Simulation summary

r²SCAN+rVV10 gives a shorted capacitor of wurtzite AlN (0001) between RuAl(110) electrodes (8 cation planes thick, CsCl-type RuAl strained to fit the film, abrupt single-domain model, polarized from bottom to top, with one N moved from the film's outermost layer into the electrode at the top interface, one per 83 Å², neutral cell) (remark: not checked against measurements; the electrode is strained by up to 6.2%; an electrode reconstructed) a distance from the emptied site to the nearest Ru (after relaxation) of 2.40 Å, a distance from the emptied site to the nearest Al (after relaxation) of 1.99 Å, a distance from the moved N to the nearest Ru (after relaxation) of 2.03 Å and a distance from the moved N to the nearest Al (after relaxation) of 1.88 Å.